{"compound": "BrClMn", "space_group": "#12", "method": "r2SCAN+U+rVV10 shifted to the HSE06 gap", "long-wavelength refractive index": 1.89, "electronic contribution to the dielectric constant": 3.56, "refractive index n (λ = 589 nm)": 1.92, "birefringence Δn at long wavelengths": 0.045, "birefringence at 589 nm": 0.050, "Abbe number Vd": 34}
{"compound": "Ca3Cu6Ga5", "space_group": "#71", "method": "r2SCAN meta-GGA", "calculated band gap Eg [eV]": 0.00}
{"compound": "AsFeSe", "space_group": "#4", "method": "r2SCAN meta-GGA", "mean atoms-in-molecules (AIM) basin volume for Fe [Å^3]": 10.5, "mean atoms-in-molecules (AIM) basin volume for As [Å^3]": 17.7, "mean atoms-in-molecules (AIM) basin volume for Se [Å^3]": 19.1}
{"compound": "Ac2CeNiO6", "space_group": "#12", "method": "r2SCAN+U", "mean atoms-in-molecules (AIM) basin volume for Ce [Å^3]": 14.8, "mean atoms-in-molecules (AIM) basin volume for Ni [Å^3]": 9.0, "mean atoms-in-molecules (AIM) basin volume for Ac [Å^3]": 21.6, "mean atoms-in-molecules (AIM) basin volume for O [Å^3]": 13.5}
{"compound": "MnPaNSe2", "space_group": "P4/nmm", "method": "r2SCAN meta-GGA", "magnetic moment [μB per atom]": 0.00}
{"compound": "Cu2Fe2O13Sr2Y4", "space_group": "#15", "method": "r2SCAN+U", "number of 2p electrons per oxygen atom in filled states": 5.1, "O 2p-band center vs. VBM (occupied states) [eV]": -2.60}
{"compound": "B5LiO10Sr2", "space_group": "#11", "method": "r2SCAN shifted to the HSE06 gap", "direct-transition absorption onset at α = 1 × 10⁴ cm⁻¹ [eV]": 7.61, "calculated E_onset − Eg [eV]": 0.59, "direct-transition absorption onset at α = 10 × 10⁴ cm⁻¹ [eV]": 8.28, "absorption coefficient at 589 nm from direct transitions [per μm]": 0.00, "maximum theoretical PV efficiency for a 0.5-micrometer-thick absorber (direct absorption only) [%]": 0.0}
{"compound": "Ga12Ni6Sr", "space_group": "#166", "method": "r2SCAN meta-GGA", "Vzz(Sr) [×10²¹ V/m²]": -1.22, "Sr quadrupolar asymmetry parameter ηQ": 0.00, "abs(CQ) for Sr [MHz]": 9.00, "Sr NQR frequency ν_NQR (highest line) [MHz]": 1.50, "Vzz(Ni) [×10²¹ V/m²]": -0.92, "Ni quadrupolar asymmetry parameter ηQ": 0.50}
{"compound": "NpPuRb2S4", "space_group": "#10", "method": "r2SCAN+rVV10", "mean atoms-in-molecules (AIM) basin volume for Rb [Å^3]": 27.8, "mean atoms-in-molecules (AIM) basin volume for Np [Å^3]": 21.3, "mean atoms-in-molecules (AIM) basin volume for Pu [Å^3]": 21.0, "mean atoms-in-molecules (AIM) basin volume for S [Å^3]": 32.5}
{"compound": "Mg2O5Te", "space_group": "#15", "method": "r2SCAN meta-GGA", "conduction-band density-of-states effective mass [m₀]": 0.47, "300 K effective density of conduction-band states NC [cm⁻³]": 8e+18, "gap to the next-higher conduction band [eV]": 1.85, "hole effective mass [m₀]": 3.8, "DOS effective mass m*_DOS (holes) [m₀]": 7.8, "effective DOS Nv (T = 300 K) [cm⁻³]": 5.5e+20}
{"compound": "As3KNa", "space_group": "#69", "method": "r2SCAN+rVV10 shifted to the HSE06 gap", "long-wavelength refractive index": 3.44, "electronic contribution to the dielectric constant": 11.8, "refractive index n (λ = 589 nm)": 2.22, "birefringence Δn at long wavelengths": 1.634, "birefringence at 589 nm": 1.064, "direct-transition absorption onset at α = 1 × 10⁴ cm⁻¹ [eV]": 0.78}
{"compound": "BIr2Rh4Sc2", "space_group": "#139", "method": "r2SCAN meta-GGA", "Re(ε) at 633 nm": 1.2, "imaginary part of the dielectric function at 633 nm": 15}
{"compound": "CaI6Li2Sr", "space_group": "#146", "method": "r2SCAN+rVV10", "ΔE_hull [meV atom⁻¹]": 28, "cohesive energy [eV per atom]": 3.27, "crystal density [g/cm^3]": 4.12, "ΔHf (incl. SOC) [eV per atom]": -1.639}
{"compound": "InPd4Si3Sr2", "space_group": "#115", "method": "r2SCAN meta-GGA", "mean atoms-in-molecules (AIM) basin volume for Sr [Å^3]": 17.7, "mean atoms-in-molecules (AIM) basin volume for Pd [Å^3]": 22.0, "mean atoms-in-molecules (AIM) basin volume for In [Å^3]": 19.6, "mean atoms-in-molecules (AIM) basin volume for Si [Å^3]": 17.6}
{"compound": "Cu3FePt12", "space_group": "#123", "method": "r2SCAN meta-GGA", "mean atomic volume [Å^3/atom]": 14.5}
{"compound": "K3LiO8Pb3", "space_group": "#166", "method": "r2SCAN meta-GGA", "bandgap pressure coefficient αP [meV/GPa]": 51.6, "calculated dE_g/d ln V [eV]": -3.60, "calculated dE_g^dir/d ln V [eV]": -3.60, "bulk modulus −V(∂P/∂V) [GPa]": 69.9}
{"compound": "KAu3In4", "space_group": "P4/mmm", "method": "r2SCAN meta-GGA", "Im ε_inter at ħω = 0.5 eV": 51, "Im ε_inter at ħω = 0.75 eV": 38, "Im ε_inter at ħω = 1 eV": 39, "Im ε_inter at ħω = 1.25 eV": 38, "Im ε_inter at ħω = 1.5 eV": 31, "Im ε_inter at ħω = 2 eV": 16}
{"compound": "Ti4Nb3Mo4", "space_group": "C2/m", "method": "r2SCAN meta-GGA", "Ti 3d PDOS at EF (states/eV/Ti atom)": 1.18, "Nb 4d PDOS at EF (states/eV/Nb atom)": 0.92, "Mo 4d PDOS at EF (states/eV/Mo atom)": 0.60}
{"compound": "InSn3", "space_group": "#187", "method": "r2SCAN meta-GGA", "absorption cross section per unit volume of a small sphere in water from 400 to 700 nm [μm²/μm³]": 3.9, "absorption cross section per unit volume of a small sphere in water from 700 to 1350 nm [μm²/μm³]": 0.84}
{"compound": "Sr4Ti4O11", "space_group": "Pmm2", "method": "r2SCAN+U", "crystal density [g/cm^3]": 4.95}
{"compound": "Ac3Cs3PuS8", "space_group": "#166", "method": "r2SCAN+rVV10 shifted to the HSE06 gap", "long-wavelength refractive index": 2.05, "electronic contribution to the dielectric constant": 4.21, "refractive index n (λ = 589 nm)": 2.19, "birefringence Δn at long wavelengths": 0.136, "birefringence at 589 nm": 0.230, "direct-transition absorption onset at α = 1 × 10⁴ cm⁻¹ [eV]": 2.19}
{"compound": "MgS3Zr", "space_group": "#11", "method": "r2SCAN meta-GGA", "CBM effective mass [m₀]": 0.79}
{"compound": "Sn3PS4Cl3", "space_group": "R3", "method": "r2SCAN+rVV10", "energy separation between the two highest valence bands [eV]": 0.08}
{"compound": "O8P2Rb2Sn", "space_group": "#147", "method": "r2SCAN meta-GGA", "CBM effective mass [m₀]": 0.61}